Computed values

Formula	Symmetry	Functional	Mean distance from Rb to its 12 nearest neighbours [Å]
orthorhombic ClCsI5RbSn	No. 44	DFT (PBEsol)	4.030